DFT results

clean β-Ga₂O₃(010) surface, Cl atom (in CH3AlCl; bonded to Al, and to Ga of the surface) of reacted AlMe2Cl (split into CH3AlCl (on Ga and O) and CH3 (on Ga)), surface coverage 0.73 nm⁻² by r2SCAN on r2SCAN+rVV10 geometries (remark: the surface is metastable, as it has a lower form; other products may be lower) → Bader effective charge of chlorine in the ground state -0.72 e, Bader charge on Cl in the core-hole state, including the charge of the hole 0.01 e, adsorbate's uptake of Bader electrons in response to core ionisation (overstates the charge transfer) 0.22